DFT results

| formula | space group | case | functional | remark | result |
|---|---|---|---|---|---|
| Mn3Fe3Ga2C2 | P-4m2 | - | PBE | doubtful | net magnetization 0.86 μ_B/atom |
| monoclinic InN3ScY | #6 | - | MACE-MPA-0 (machine-learned potential) | - | K0 158 GPa |
| Zr3GeO8 | P2/m | on the lattice of Sn3GeO8 | PBE | - | K0 228 GPa |
| monoclinic Ge3Pd4Si | #11 | under 6 GPa pressure | PBEsol | - | volume 14.9 Å³ per atom |
| orthorhombic AlGaN2 | #51 | - | r2SCAN+rVV10 | - | computed band gap 1.89 eV |
| rhombohedral SbScSeTe2 | #160 | (0001) biaxial strain, ε = -2% | LDA | - | volume 26.9 Å³ per atom |
| Fe2Co5Ni | P4/mmm | - | PBE | - | density of electronic states g(E) within roughly 0.2 eV on either side of the Fermi level 1.089 states/eV per atom; DOS spin polarization near EF -61.19 %; maximum site-projected spin moment 2.370 Bohr magnetons |
| monoclinic HfPtS4 | #10 | - | HSE06@PBE | - | computed band gap 1.43 eV |
| tetragonal Al2InNP2 | #119 | - | PET-OMat-S (machine-learned potential) | without LO-TO splitting | highest phonon wavenumber at q = 0 (without LO–TO splitting) 472 cm-1 |
| trigonal C2GeSi3 | #156 | - | PBE+SOC | - | computed band gap 0.00 eV |
| rhombohedral Co3PdPt3 | #146 | lattice fixed to that of Co3PdNi3 | PBEsol | - | mean distance to the closest neighbouring atom 2.430 Å; avg. NN distance at the Pt site (12 neighbors) 2.509 Å |
| orthorhombic ZnCl2 (zinc chloride) | #33 | - | PBE0@PBE | - | computed band gap 6.42 eV |